Computed values

## La2O3 (P-3m1), A-type structure, in shear on (11-20) along [0001], other stresses relaxed
r2SCAN results
remark: the indices depend on the axes' setting, which may be turned 180° about c from the usual one
shortest La-O distance (among the unstrained crystal's neighbours, at the highest stress): 2.37 Å
longest La-O distance (among the unstrained crystal's neighbours, at the highest stress): 4.06 Å

## gaseous [La(OSiMe3)3]2
PBE0-D3(BJ) results
shortest La-O distance (centre to ligand): 2.180 Å
longest La-O distance (centre to ligand): 2.430 Å
intrinsic atomic orbital charge on the central La: 1.30 e
Bader charge on the central La: 2.22 e
distance between the two central atoms: 3.807 Å